Calculated properties

[HSE06] Si dangling bond back-bonded to one Ge, one O and one Si near the interface of HfO₂/SiO₂ on Si₀.₅Ge₀.₅(001) pseudomorphically strained to Si, 0.7 Å into the Si0.5Ge0.5 from interface 1, the upper (001) face of Si0.5Ge0.5 against SiO2, total charge +1, reaction: Si-H → bare Si + H in a nearby bond (remark: one path at one site in one model; this method missed its lab check): E_‡ relative to the neutral passivated site and a separate hole at the Si₀.₅Ge₀.₅ VBM = 2.99 eV, final-state energy vs. neutral passivated site plus a hole at EV of Si₀.₅Ge₀.₅ = 2.18 eV